First-principles data

r2SCAN predicts that ZrTaGaC (space group P-6m2) has a distance between the nearest tantalum and carbon atoms of 2.19 angstrom, a distance between the nearest zirconium and carbon atoms of 2.28 angstrom, a distance between the nearest tantalum and gallium atoms of 2.81 angstrom and a distance between the nearest zirconium and gallium atoms of 2.94 angstrom.

r²SCAN+rVV10 gives Cs3Pb2MgBr9 (space group P-3m1) a distance between the nearest magnesium and bromine atoms of 2.65 angstrom, a distance between the nearest lead and bromine atoms of 2.93 angstrom and a distance between the nearest cesium and bromine atoms of 4.01 angstrom.

r2SCAN gives Cd2 O4 Rb3 (space group C2/m) a distance between the nearest cadmium and oxygen atoms of 2.11 angstrom and a distance between the nearest rubidium and oxygen atoms of 2.79 angstrom.

r2SCAN gives LaYbSn (space group I4/mmm) a distance between the nearest ytterbium and tin atoms of 3.31 angstrom and a distance between the nearest lanthanum and tin atoms of 3.33 angstrom.